DFT results

trigonal SnSi3C2Ge2 (space group P3m1, no. 156); PET-OMAD-S (machine-learned potential) (remark: without LO-TO splitting); top optical phonon 769 cm-1
trigonal HfSiC2 (space group P3m1, no. 156); MACE-MPA-0 (machine-learned potential) (remark: without LO-TO splitting); top optical phonon 771 cm-1
rhombohedral VHfCSi (space group R3m, no. 160); SevenNet-l3i5 (machine-learned potential) (remark: doubtful: it relaxed to a cell whose proportions differ from the given one's by over 8%; without LO-TO splitting); top optical phonon 621 cm-1
HfZrTi2O8 (space group Cmm2), -1% uniaxial strain along [100]; r2SCAN (remark: without LO-TO splitting); top optical phonon 814 cm-1
In2SeS (space group P63mc); PET-OMat-S+D3(BJ) (machine-learned potential) (remark: without LO-TO splitting); top optical phonon 269 cm-1
cubic AlCNi3 (space group Pm-3m, no. 221); LDA (remark: without LO-TO splitting); top optical phonon 689 cm-1
CuAu-ordered Ga2SbAs; PET-MAD-S 1.6 (machine-learned potential) (remark: without LO-TO splitting); top optical phonon 246 cm-1
cubic cesium lead bromide (space group Pm-3m, no. 221), ε_[110] = +2%, uniaxial; CHGNet 0.3.0 (machine-learned potential) (remark: without LO-TO splitting); top optical phonon 101 cm-1